DFT results

Calculations on Na₃GaP₂O₈ (space group No. 12) with r2SCAN yield a ⟨d⟩ from the Ga site to its 6 NNs of 1.986 Å.